crystal & space group & functional & result & observed \\
\hline
ZrNiCuSi2 & I-4m2 & r2SCAN & nearest-neighbour bond length d(Cu–Si) 2.29 Å; nearest-neighbour bond length d(Ni–Si) 2.29 Å; nearest-neighbour bond length d(Zr–Si) 2.88 Å & - \\
ZrLa4N5 & I4, tetragonal & r2SCAN & unscreened Drude plasma energy 2.80 eV; lowest unscreened intraband plasma energy over electric-field directions 2.59 eV; lowest plasmon excitation energy 1.19 eV; width of the transparent region above the plasmon frequency 0.64 eV; solar absorptance of an opaque sample 71 %; luminous transmittance T_lum for a 10 nm thin film 69 % & - \\
Cd3K2Te4 & Pnma, orthorhombic & r²SCAN+rVV10 & energy above the convex hull 0.0 meV per atom; cohesive energy 2.57 eV/atom; density 4.93 g cm⁻³; formation energy per atom including spin-orbit coupling -0.798 eV/atom & Cd3K2Te4 (orthorhombic): density 4.93 g/cm³ (193 K, X-ray density) \\
AlZnMg2 & Pmmm, orthorhombic & r2SCAN & smallest magnesium–magnesium separation d_min 2.91 Å; nearest-neighbour bond length d(Mg–Zn) 2.93 Å; nearest-neighbour bond length d(Zn–Al) 2.95 Å & - \\
Ba3Sr & P-6m2 & r2SCAN & nearest-neighbour bond length d(Ba–Sr) 4.44 Å; smallest barium–barium separation d_min 4.50 Å & - \\
CoTa4S8 & P63/mmc & r2SCAN & Co 3d electron count per atom (filled states) 7.6; occupied Co 3d band centre relative to E_F -2.29 eV; Ta 5d electron count per atom (filled states) 3.9; S 3p electron count per atom (filled states) 4.5; occupied S 3p band centre relative to E_F -3.91 eV & - \\
Pa2S5 & C2/c & r2SCAN & effective mass of electrons at an angle of 22° to [101] 4.0 mₑ; effective mass of electrons at an angle of 17° to [10−1] 7.1 mₑ; electron mass parallel to the b-axis 9.8 mₑ & - \\
CrMn2O4 & P-1, triclinic & r²SCAN+U & mean atoms-in-molecules (AIM) charge on Mn 1.66 e; mean atoms-in-molecules (AIM) charge on Cr 1.86 e; mean atoms-in-molecules (AIM) charge on O -1.29 e & - \\